DFT results

formula & space group & system & theory & average nearest-neighbor distance ⟨d_NN⟩ [Å] & slab thickness d between the centres of the outermost atoms [Å] & minimum atomic pair distance r_min [Å] \\
\hline
FeCo₄ & C2/m, monoclinic & (001) face, t_film = 10.5 Å & DFT-PBEsol & 2.381 & 9.208 & 2.351 \\